DFT results

r2SCAN predicts that monoclinic Al2GaN2P (Cm) (+1.2% biaxial strain in the (100) plane) has a computed direct band gap of 0.656 eV.